Calculated properties

With DFT-LDA, we obtain for ordered InP0.5As0.5 in No. 115 ((100)-plane biaxial strain: +1%) an average volume per atom of 26.5 A^3/atom. With GGA-PBE, we obtain for Mg2MoB6 in No. 191 an average volume per atom of 9.3 A^3/atom. Calculations on SnZn3O4 in C2/m with DFT-LDA yield a calculated lowest direct bandgap of 1.438 eV. Calculations on Sc3BiO6 in No. 146 (+1.5% uniaxial deformation along [0001]) with GW (G₀W₀@PBE) yield a calculated lowest direct bandgap of 4.182 eV. Calculations on D019 Fe3Sn in No. 194 with GGA-PBE yield a DOS near EF (about ±0.2 eV) of 0.635 states/eV per atom, a spin polarisation near the Fermi level of -2.72 % and a maximum site-projected spin moment of 2.338 μ_B. As measured, it has an ordered moment of 2.27 μB (D0_19, for Fe, 77 K). Calculations on V3Tl2O8 in No. 100 with r²SCAN yield a maximum site-projected spin moment of 0.960 μ_B. With PBE+D3(BJ), we obtain for CuBiO2 in P4mm a Fermi-level density of states of 0.181 states/eV per atom, an average Fermi velocity of 5.311 10⁵ m/s, a Voigt–Reuss–Hill shear modulus of 20.83 GPa, a Hill-averaged Young's modulus of 56.77 GPa, an elastic stiffness coefficient c11 of 136.7 GPa and an elastic stiffness coefficient c12 of 100.5 GPa. With optB88-vdW, we obtain for trigonal Se (uniaxial ε_[0001] = +2%, ε⊥ = 0) an electron effective mass of 0.11 mₑ.